Formula, Functional, Shortest adsorbate-to-substrate C–Mo bond distance [Å], Shortest adsorbate-to-substrate O–Mo bond distance [Å], Longest carbon-carbon bond length in the adsorbate [Å], Carbon–hydrogen bond length in the adsorbate [Å], Carbon–oxygen bond length in the adsorbate [Å]
adsorbed CHC(O)CHC on Mo(110), rev-vdW-DF2, 2.11, 2.09, 1.48, 1.10, 1.39